DFT results

InGaZnO₄ (amorphous, quench rate = 270 K/ps), O atom (bonded to 2 Ga and 1 Zn; 2.78 Å from the defect) at an O vacancy holding one H (charge +1; as H on metal; the missing O was bonded to 1 Ga and 3 Zn; nearest metals Ga at 1.8 Å, Zn at 2.1 Å, Zn at 2.3 Å, Zn at 2.8 Å and Zn at 2.9 Å) by HSE06 on r2SCAN geometries (remark: such values missed their lab check; a learned potential made the glass) → ¹⁷O QCC (C_Q) 4.65 MHz